DFT results

We ran r2SCAN+rVV10 on NbRhTe5 in Cmcm, No. 63 and found that its crystallographic density Dx is 7.29 g/cm^3, its energy above the convex hull of competing phases is 41 meV/atom, its E_coh per atom is 4.01 eV per atom and its electronic density of states at the Fermi level N(EF) is 0.39 per eV per atom. When BaN2Si in Cmce, No. 64 is calculated with TASK, the calculated TASK band gap indirectness (E_dir − Eg) is 0.17 eV. We ran r²SCAN on a (0 1 0)-oriented surface of CoP (cobalt monophosphide) in Pnma, No. 62 and found that its r2SCAN-calculated energy of nondissociative adsorption of NH3 is -0.79 eV. We ran r²SCAN on PdSiTh in I4_1md, No. 109 and found that its crystallographic density Dx is 9.49 g/cm^3, its energy above the convex hull of competing phases is 11 meV/atom, its E_coh per atom is 5.88 eV per atom and its electronic density of states at the Fermi level N(EF) is 0.77 per eV per atom. When a (2 1 0)-oriented FeSi-type rhenium monosilicide surface is calculated with GGA-PBEsol, the work function is 4.89 eV. When CFe2GdSi in Cmcm, No. 63 is calculated with r²SCAN, the volume per atom is 13.8 Å³/atom. When Sr2Hf3O8 in C2/m is calculated with r2SCAN+rVV10, the volume per atom is 15.0 Å³/atom. When the (10-11) surface of KPt6TlB2 in P6/mmm is calculated with r2SCAN+rVV10, the work function is 3.29 eV.